BEEF-vdW on rev-vdW-DF2 geometries gives an ordered monolayer of the alkyne C14H26 (R-C≡CH → RCC* + ½ H2, R = dodecyl) on bare W(110) (4.04 molecules per nm², 2 per cell) (remark: not checked against measurements) an energy change per molecule on reaction of the gas with the uncoated surface (negative if energy is released) of -4.14 eV and a bare-surface work function Φ_0 of 5.07 eV.

r2SCAN+rVV10 on rev-vdW-DF2 geometries predicts that an ordered monolayer of the phosphonic acid C10H6F17O3P (R-PO(OH)2 → RPO3H* + ½ H2, R = 1H,1H,2H,2H-perfluorodecyl) on unmodified copper (100) (2.63 molecules per square nanometre, with 1 in the computational cell) (remark: not checked against measurements) has an energy change per molecule on reaction of the gas with the uncoated surface (negative if energy is released) of -2.69 eV and a bare-surface work function Φ_0 of 4.66 eV.

optB88-vdW on rev-vdW-DF2 geometries predicts that an ordered monolayer of the phosphonic acid C12H27O3P (R-PO(OH)2 → RPO3* + H2, R = dodecyl) on unmodified ruthenium (0001) (4.54 molecules per square nanometre, with 2 in the computational cell) (remark: not checked against measurements) has an energy change per molecule on reaction of the gas with the uncoated surface (negative if energy is released) of -3.37 eV.

r2SCAN+rVV10 on rev-vdW-DF2 geometries predicts that an ordered monolayer of the carboxylic acid C19H38O2 (R-COOH → RCOO* + H*, R = octadecyl, H* on a surface anion) on pristine (001) facet of monoclinic-phase HfO2 (3.79 molecules per square nanometre, with 1 in the computational cell) (remark: not checked against measurements; includes a rearrangement of the surface) has an energy change per molecule on reaction of the gas with the uncoated surface (negative if energy is released) of -4.16 eV.

r2SCAN+rVV10 on rev-vdW-DF2 geometries gives an ordered monolayer of the amine C8H19N (R-NH2 → RNH2*, R = octyl) on bare α-Al2O3(0001) (2.56 molecules per nm², 1 per cell) (remark: not checked against measurements) an energy change per molecule on reaction of the gas with the uncoated surface (negative if energy is released) of -2.55 eV.